With PBEsol+DMFT, we obtain for AgMnO2 (0 1 0) in #12 (8.6 Å thick) (remark: not the ground state) a largest lasting moment of a d shell in the paramagnet of 3.929 μB and a largest instantaneous moment of a d shell of 4.005 μB. With LDA, we obtain for a (001)-oriented slab of TaRh (film thickness ca. 11 Å, {0001} surface in the underlying hexagonal setting, Cu substitution at the outermost Rh positions) a work function of 4.82 eV. Calculations on Ir2RhCo3 in #156 with MACE-MPA-0 (machine-learned potential) yield an elastic constant C44 of 97.86 GPa, a Poisson's ratio (Hill average) of 0.293, a longitudinal speed of sound in a polycrystal of 5.566 km/s, a transverse speed of sound in a polycrystal of 3.011 km/s and an elastic Debye temperature of 425.6 K. With GGA-PBEsol, we obtain for La2CuSn4 in #6 a density of states within about 0.4 eV of the Fermi level of 0.350 states/eV per atom. With r²SCAN, we obtain for Y6GaSb2 in P-62m a formation energy of -0.82 eV/atom. Calculations on a neutral Mg interstitial in MgSn2O3 in Pmmn (24-atom cell, from the pure elements) with HSE06+D3(BJ) (remark: doubtful: it includes the strain energy of another functional's geometry) yield a formation energy of -0.70 eV. With GGA-PBEsol, we obtain for a (001)-oriented slab of ScGaAl (thickness t ≈ 8 Å (ordered-cell indices), In substitution at the outermost Ga sites) a work function of 3.68 eV. With mBEEF, we obtain for the Br_O defect (site 2 of 2) in magnesium metasilicate post-perovskite in #63 (1 out of 36) (remark: doubtful: it includes the strain energy of another functional's geometry) a substitution energy of 11.29 eV. With GGA-PBEsol, we obtain for the Co_Si defect in Fe5Si3 in #193 (1 out of 12) a substitution energy of 1.86 eV. With r²SCAN, we obtain for Sr4MgZn3 in #139 a volume of 30.9 Å³/atom. Calculations on CaNbVO6 in #8 with r²SCAN (remark: doubtful: the cell and its end members may not have kept one structure) yield an energy of mixing from CaV2O6 and CaNb2O6 in the C2/m structure of 14.17 meV/atom. With GGA-PBEsol, we obtain for the neutral V_Ga defect (site 1 of 3) in GaAlAsSb in #25 (calculated in a cell of 24 atoms) a density of states within about 0.4 eV of the Fermi level of 0.429 states/eV per atom.